Computed values

## Cd4Zn2SeTe5 (space group P1), Ga substituting for Cd (site 3 of 4), 1 in 8
DFT (PBEsol) results
remark: doubtful: the moment doesn't fit the electron count, so bands are partly filled on this k-mesh
net spin magnetic moment per cell: 0.555 μB
maximum atom-resolved spin moment: 0.120 μB

## Cs2SrZn2Se4 (space group No. 12)
HSE06 hybrid DFT results
V/N: 32 Å³/atom

## Cd2Hg4Se3Te3 (space group No. 8), neutral Se-on-Te antisite (next to 1 Cd and 3 Hg), 36-atom host supercell
HSE06 hybrid DFT results
computed max. energy gap near EF: 0.236 eV
computed ε(lowest unoccupied) − ε(highest occupied): 0.236 eV

## Ca5NbN4F2 (space group No. 38), substitutional Bi impurity at the Nb site, 1/4 substitution
optPBE-vdW results
remark: doubtful: the cells may differ in a second way, such as a distortion that only some of them made, so their differences needn't come from the stated change
N(E) within ~0.4 eV of EF: 0.144 states/eV per atom

## MnS5F (space group No. 1), 2D sheet, 2-layer
HSE06 hybrid DFT results
N(E) within ~0.2 eV of EF: 0.253 states/eV per atom
spin polarisation of the electronic states near the Fermi level: 36.50 %
maximum atom-resolved spin moment: 4.072 μB

## Ru3Rh (100) (space group No. 44), thickness t = 6.7 Å
HSE06 hybrid DFT results
WF: 4.5 eV

## Y2PtNi3Si4 (space group P-4m2), Pb substituting for Si (site 1 of 3), 1 in 16
r2SCAN meta-GGA results
unit-cell parameter a: 4.003 Å
cell parameter along the c axis: 9.692 Å
average nearest-neighbor distance at the 4-coordinate dopant site: 2.485 Å
change in cell volume per atom: 2.357 %

## Ca2Pt4ZnSn3 (space group No. 115), neutral Zn interstitial, 30-atom host supercell
r²SCAN+SOC results
N(E) within ~0.4 eV of EF: 0.431 states/eV per atom

## HfIrGe (space group No. 62), neutral Ir interstitial, 24-atom host supercell
r2SCAN meta-GGA results
N(E) within ~0.4 eV of EF: 0.372 states/eV per atom

## TlMnAsI6 (space group No. 149), neutral I interstitial, 27-atom host supercell
DFT (PBEsol) results
largest displacement of a host atom: 2.141 Å

## Zr4FeGa (110) (space group No. 124), thickness t = 13.7 Å
r2SCAN meta-GGA results
WF: 3.1 eV

## 2Ha-TaSe2, substitutional Al impurity at the Ta site, 1/8 substitution
rVV10 results
remark: doubtful: the cells may differ in a second way, such as a distortion that only some of them made, so their differences needn't come from the stated change
N(E) within ~0.4 eV of EF: 0.597 states/eV per atom

## Sc3RuGa2Zn3 (space group P-62m)
PBEsol+DMFT results
computed band gap: 0.0 eV

## NbS2H, Se substituting for S in a sheet, 1 in 18
HSE06 hybrid DFT results
computed max. energy gap near EF: 3.201 eV
computed ε(lowest unoccupied) − ε(highest occupied): 3.201 eV

## Gd2CuO4 (100) (space group No. 139), thickness t = 3.9 Å
DFT (PBEsol) results
total magnetic moment per atom: 2.0 μB/atom

## GeSi4C5 (space group C2), neutral C vacancy (site 3 of 3), 40-atom cell, from the pure elements
mBEEF results
remark: doubtful: it includes the strain energy of another functional's geometry
defect formation energy: 3.2 eV

## MoPt3Cu2 (101) (space group No. 123), thickness t = 8.0 Å
optB88-vdW results
remark: doubtful: it includes the strain energy of another functional's geometry
specific surface energy: 2.3 J m⁻²

## CrRu2Sn (space group R-3m), Cd substituting for Sn, 1 in 8
DFT (PBEsol) results
N(E) within ~0.4 eV of EF: 0.757 states/eV per atom
net spin magnetic moment per cell: 0.000 μB
maximum atom-resolved spin moment: 2.193 μB

## MnIr5 (010) (space group No. 65), thickness t = 11.4 Å
r2SCAN meta-GGA results
total magnetic moment per atom: 0.4 μB/atom

## BaTl2Cr2O8 (space group No. 166)
HSE06 hybrid DFT results
computed max. energy gap near EF: 3.539 eV
computed ε(lowest unoccupied) − ε(highest occupied): 3.539 eV

## Mg2Pb2S3Se (space group No. 6), substitutional Br impurity at the S site (site 3 of 3), 1/12 substitution
HSE06 hybrid DFT results
remark: doubtful: it includes the strain energy of another functional's geometry
substitution energy E_sub: 1.1 eV

## Lu3Pd4 (space group R-3), Cu substituting for Pd (site 2 of 3), 1 in 16
r2SCAN meta-GGA results
unit-cell parameter a: 12.91 Å
cell parameter along the c axis: 5.612 Å
average nearest-neighbor distance at the 8-coordinate dopant site: 2.900 Å
change in cell volume per atom: -0.158 %

## Pt2In3 (space group No. 164)
MS0 results
remark: doubtful: it includes the strain energy of another functional's geometry
formation energy from the elements: -0.5 eV per atom

## TlF3 (space group Pnma), (010) surface, 10.6 Å film
HSE06 hybrid DFT results
E_vac − E_VBM: 11.1 eV